First-principles data

At the r²SCAN+U+rVV10 level, the sodium iron oxide Na7Fe9O18 [P-1, no. 2] shows a largest atomic moment of 4.01 μB, a magnetisation of 0.00 T and a lead of parallel spins over the best other order of -29 meV per magnetic atom.
According to r²SCAN, intermetallic Mn2Co3Al [Cmmm, no. 65] has a density of 7.63 g/cm³, an energy above competing phases of 35 meV/atom, a cohesive energy of 4.30 eV/atom and a states at Fermi level of 0.36 per eV per atom.
According to r²SCAN+rVV10, Mg34SiTe36 [Pm, no. 6] has an energy of formation of -1.0 eV per atom.
According to r²SCAN, GaNbSi2N4 [P-6m2] has a largest atomic moment of 0.07 μB, a magnetisation of 0.02 T and a size of the spin polarisation at Fermi level of 15 %.
At the r²SCAN level, the lithium copper titanium telluride LiCu3TiTe4 [P-43m, no. 215] shows a shear modulus of 17 GPa and a Young's modulus of 45 GPa.
At the r²SCAN level, neutral V_O in lithium actinium niobium oxide LiAc2NbO6 [P2_1/c, no. 14] (O-rich) shows a defect formation energy of 6.6 eV.
At the r²SCAN level, the (111) facet of TiO2-II [Pbcn, no. 60] shows an ionization potential of 7.5 eV. As measured, TiO2 (anatase, I41/amd) has an ionisation energy of 7.3 eV (valence band maximum relative to vacuum).
According to r²SCAN+U with independent particles and r²SCAN+U's gap, at long wavelengths, Fe8TiO14 [R3] (gap: own, wavelength: 589, thickness: 500) has a long-wave refractive index by independent particles of 2.51 and a long-wave birefringence by independent particles of 0.103.